1. NaNbWO6 [Cm], non-spin-polarized: r2SCAN calculated E_g 3.76 eV
2. Sr2Cu2Ga [R-3m]: r2SCAN ΔE_f -0.23 eV/atom
3. K2TlInS4 [I-42m]: the Wannier-Mott model (on r²SCAN's masses and permittivity) Wannier-Mott exciton binding energy 0.161 eV, Wannier exciton Bohr radius a_X 9.1 Å
4. lead selenate (PbSeO4) [I41/a], temperature: 300: Boltzmann equation in PET-MAD, on a structure that the potential relaxed and DFT didn't coherence fraction κ_C/κ_L at 300 K (MLIP, BTE) 20 %, relative weight of the four-phonon channel in the scattering of phonons that carry heat, from MLIP-based Boltzmann transport at 300 K 15 %, phonon mean-free-path at a normalised accumulated thermal conductivity of 0.5 at 300 K (Peierls–Boltzmann equation, ML interatomic potential) 4.7 nm
5. Zr3Bi [Pm-3n]: phonons alone in PBEsol, at 300 K electron mean free path λ (300 K) 1.0 nm
6. zirconium silicon telluride (ZrSiTe) [P4/nmm]: r²SCAN+rVV10, for the best-conducting or the mean polarisation (remark: above a zero of ε1 at 1.25 eV that is too damped to count) ħω_p of the lowest plasmon (most conductive polarisation or polarisation average) 18.29 eV
7. Cu2OF2 [C2/c]: r2SCAN max. atomic moment 0.64 μB, saturation magnetization 0.00 T, energy by which FM order is favored over the best competing order -41 meV per magnetic atom
8. K2NbVO6 [C2/m]: PBEsol calculated smallest direct band-gap energy E_g,dir 3.00 eV